First-principles data

BLYP predicts that a sheet of SiTe2 has an electron affinity of 3.45 eV.
HSE06 predicts that the (001) surface of Na5GaGe2 in P21/m (8.1 Å film) has an electron affinity of 2.20 eV.
HSE06 predicts that the (100) surface plane of Mg3SSe2 in Immm (9.5 Å thick film) has an electron affinity of 3.51 eV.
r2SCAN+rVV10 predicts that an isolated sheet of InSbSeTe2 in R-3m (number of layers: 2) has an electron affinity of 4.28 eV.
TASK predicts that the (110) surface plane of BiNa2Rb in Fm-3m (16.9 Å thick film) has an electron affinity of 0.98 eV.
HSE06 predicts that the (010) surface plane of GaInTe3 in Cc (12.8 Å thick film) has an electron affinity of 4.10 eV.
TASK gives the (001) surface plane of AgCl3Na2 in I4/mmm (8.3 Å thick film) an electron affinity of 1.27 eV.
r²SCAN gives the (11-20) surface plane of CdSe2Zn in R3m (4.1 Å thick film) an electron affinity of 3.55 eV.
LDA predicts that an isolated sheet of PS4Sc in P-1 (1 ML) has an electron affinity of 4.75 eV.
PBEsol predicts that a film, in (11-20) orientation, of FGeSr (about 8 Å thick, orientation given in the ordered crystal's axes, with silicon in place of the outermost germanium) has an electron affinity of 2.93 eV.
HSE06+D3 gives an isolated sheet of H4IN in P4/nmm (1 ML) an electron affinity of 2.00 eV.
r²SCAN gives an isolated sheet of S3SeSn2 in C2/m (number of layers: 2) an electron affinity of 5.15 eV.
r²SCAN predicts that a (100) film of Y2Ge3N4O3 (about 8 Å thick (on the ordered crystal's own axes)) has an electron affinity of 3.65 eV.
HSE06 gives the (001) surface of orthorhombic SrSnO3 in Pnma (11.4 Å film) an electron affinity of 4.03 eV.
HSE06 predicts that a sheet of MnS2 in R-3m (1 layer) (remark: doubtful) has an electron affinity of 5.39 eV.
r²SCAN gives the (010) surface plane of BaCuSbSe3 in P21/m (4.1 Å thick film) an electron affinity of 2.77 eV.